Calculated properties

Compound, Space group, System, Method, Remark, Result
Si–N bond cleavage in the silicon nitride cluster model Si(NH2)F2-N(SiH3)2 by HF with H3PO4 in aqueous solution, -, "microsolvated by 3 additional H2O, c(preassociated etchant) = 1 mol/L, associative path", r²SCAN-D4/SMD//B3LYP-D4, "this method missed its lab check; no saddle was found, so a constrained structure stands in for it; in ωB97M-V/SMD it lies below a neighboring minimum, so is no barrier from that side", free energy of the Si–F bond-forming transition state TS1 relative to the isolated reactants at 25 °C 16.9 kJ/mol
V-doped 2H-MoS2 (P63/mmc) with 3.12% of Mo sites substituted (5.8×10²⁰ cm⁻³), -, "layered bulk, neutral dopants in a periodic supercell, undoped r2SCAN+rVV10 lattice parameters, without SOC", TASK on r²SCAN+rVV10 geometries, not checked against measurements, number of free holes per dopant atom 1
"indium zinc oxide (amorphous, 2 In per 1 Zn)", -, "O atom (bonded to 3 In and 1 Zn at 1.89 to 2.27 Å), defect-free, melt-quenched sample 7", r2SCAN, such values missed their lab check; a learned potential made the glass, ¹⁷O quadrupole coupling constant (C_Q) -2.20 MHz; EFG tensor asymmetry 0.61
4H-SiC, P63mc, "Ga on Si's site next to interstitial O, 4H polytype, charge 0, spin 1/2, on the quasi-cubic site of Si, about Cs symmetry, nucleus: Si with 4 C at 1.86 to 1.89 Å, 4.46 Å from the atom with the most spin, mean of 2 alike", DD-PBE0 on HSE06 geometries, -, atomic spin population (Voronoi partitioning) 0.008 electrons
hydroxylated (001) surface of monoclinic HfO2 with 7.6 bridging OH groups per nm², -, "Cl atom (bonded to Hf, and to Hf of the surface; accepting an H bond from O) of intact adsorbed HfCl4, surface coverage 0.95 nm⁻²", r²SCAN ΔSCF on r²SCAN+rVV10 geometries, "not checked against measurements; partly dissociated, with a bond stretched by over 18%", "Cl 2p3/2 core-level shift (CLS) from the line of Cl bound to Hf in gas-phase HfCl4 -2.25 eV; Cl 2p3/2 CLS in the initial-state approximation, relative to Cl bonded to Hf in isolated HfCl4 molecules -0.98 eV; Cl 2p3/2 BE shift due to final-state effects, referenced to Cl bound to Hf in HfCl4 vapor -1.27 eV"
gaseous SiBr3, -, name: tribromosilyl radical, binary-encounter-Bethe (BEB) theory on G0W0 levels//ωB97X-D3(BJ), this method missed its lab check, total electron-impact ionization cross section at the peak 15.9 Å²
adsorbate-free NiAl(110), -, "ordered monolayer of the phosphonic acid C12H24F3O3P (R-PO(OH)2 → RPO3H* + ½ H2, R = 12,12,12-trifluorododecyl), areal density 3.46 nm⁻², 2-molecule supercell", rev-vdW-DF2, this kind of calculation missed its lab check, "monolayer height, measured from the uncoated surface's highest atom to the molecules' highest atom with H omitted 14.2 angstrom"
cubic nickel, Fm-3m, "under uniaxial tension along [100], all other stress components relaxed", PBEsol, -, deformation energy ΔE at 1% strain in tension 0.6 meV per atom; deformation energy ΔE at 2.5% strain in tension 3.9 meV per atom; deformation energy ΔE at 5% strain in tension 15.9 meV per atom; deformation energy ΔE at 7.5% strain in tension 35.4 meV per atom; deformation energy ΔE at 10% strain in tension 61.9 meV per atom; deformation energy ΔE at 12.5% strain in tension 94.9 meV per atom
an O vacancy with 2 N in place of 2 O beside it near the interface of orthorhombic HfO2(100) on amorphous SiO2, -, 0.7 Å into the orthorhombic HfO2 from interface 1, HISS, one site in one model; shallow levels aren't counted; involves a charge at which two N have bonded as N2 or its anion; the defect moves or rebonds away from this site; includes a wider rearrangement of the stack; its depth differs with its charge, thermodynamically stable charge state at E_F = E_VBM of orthorhombic HfO2 6 e; stable charge state with the Fermi level at the CBM of orthorhombic HfO2 -2 e
ZrC, Fm-3m, interstitial Cr, PBEsol on r²SCAN geometries, not checked against measurements, "dissolution energy of Cr, referenced to bulk Cr 6.16 eV"
Ta2AlC, P63/mmc, "Li migration by the vacancy mechanism, on Al's site, paired with a vacancy of Al", RPBE on r²SCAN geometries, not checked against measurements; activation energies built on it missed their lab check, "E_m in the (001) plane 0.79 eV; highest saddle-point energy for solute jumps, relative to the most stable solute–vacancy pair 0.79 eV"
otherwise H-covered Si(110), -, "reaction CH3* + H* → CH4(g) (recombinative desorption) at two top atoms that face each other across a trough (Si-CH3 and Si-H), 1.25 nm² cell", r²SCAN+rVV10, -, ZPE(TS) − ZPE(initial state of the path) -0.12 eV; zero-point energy correction to the reaction energy to the separated products 0.00 eV